Computed values

crystal  system  theory  remark  result
hydrogen-covered Si₀.₅Ge₀.₅ (001) surface with 2×1 periodicity, apart from the reaction site, with in-plane lattice constrained to silicon (ε = −2.0%)  reaction SiHCl3(g) → SiHCl2* + Cl* (dissociative adsorption) at the two atoms of one dimer (bare Si and bare Si), slab model with a 2.36 nm² lateral cell  transition-state theory on r2SCAN+rVV10  this method missed its lab check on barriers; one random arrangement of the alloy  decadic logarithm of the rate per available site in 1/s, from the gas phase over the barrier, at 1 Torr and 400 °C 1.7; decadic logarithm of the rate per available site in 1/s, from the gas phase over the barrier, at 1 Torr and 600 °C 1.6; decadic logarithm of the rate per available site in 1/s, from the gas phase over the barrier, at 1 Torr and 800 °C 1.6; decadic logarithm of the rate per available site in 1/s, from the gas phase over the barrier, at 1 Torr and 1000 °C 1.6; log10 of the surface reaction rate constant in s⁻¹, starting from the adsorbed state, at 400 °C 9.9; log10 of the surface reaction rate constant in s⁻¹, starting from the adsorbed state, at 600 °C 10.3
Si(100)-(2×1), with one Cl on each dimer atom  etch step (*Ge)2(*SiCl)SiCl + HCl(g) → (*Ge)(*SiCl)SiCl2 + *GeH (HCl breaking the Si-Ge back bond; Ge in place of two of the site's Si neighbours), 1.18 nm² cell  transition-state theory on RPBE//r2SCAN+rVV10  r2SCAN+rVV10 missed its lab check on barriers  log base 10 of the number of barrier crossings per second per open site from the gas at 25 °C and 1 Torr -35.5; log base 10 of the number of barrier crossings per second per open site from the gas at 250 °C and 1 Torr -19.0; log base 10 of the number of barrier crossings per second per open site from the gas at 600 °C and 1 Torr -10.1
amorphous SiO₂ (4.1 F nm⁻²)  ligand transfer F* + AlCl(CH3)2 → Cl* + AlF(CH3)2, which hands Cl to a top Si atom (originally bonded to 3 O and 1 F), periodic surface cell, 1.45 nm² in area  transition-state theory on rev-vdW-DF2//r2SCAN+rVV10  r2SCAN+rVV10 missed its lab check on barriers; a higher saddle may lie on the way; one patch of a glass that a learned potential made; the products lie above the transition state  log10 of the rate in s⁻¹ at which a free site reacts over the barrier with the gas at 1 Torr, 150 °C -4.4; log10 of the rate in s⁻¹ at which a free site reacts over the barrier with the gas at 1 Torr, 250 °C -3.5; log10 of the rate in s⁻¹ at which a free site reacts over the barrier with the gas at 1 Torr, 350 °C -2.9; log10 of the surface reaction rate constant in s⁻¹ at 150 °C, from the adsorbed state 0.6; log10 of the surface reaction rate constant in s⁻¹ at 250 °C, from the adsorbed state 2.8; log10 of the surface reaction rate constant in s⁻¹ at 350 °C, from the adsorbed state 4.2
(0001̄)-oriented 4H-SiC with its surface capped by H atoms  reaction SiH2Cl2(g) + H* → SiH2Cl* + HCl(g) (exchange with a surface group; the two bonds swap partners) at a surface C atom, simulation box cross-sectional area: 0.98 nm2  transition-state theory on HSE06-D3(BJ)//r2SCAN+rVV10  not checked against measurements  decadic logarithm of the rate of passage over the barrier (s⁻¹ per empty site) starting from gas at 1 Torr and 1100 °C -5.6; decadic logarithm of the rate of passage over the barrier (s⁻¹ per empty site) starting from gas at 1 Torr and 1350 °C -4.3; decadic logarithm of the rate of passage over the barrier (s⁻¹ per empty site) starting from gas at 1 Torr and 1600 °C -3.4; base-10 logarithm of the forward reaction rate constant (s⁻¹) from the adsorbed complex at 1100 °C 3.0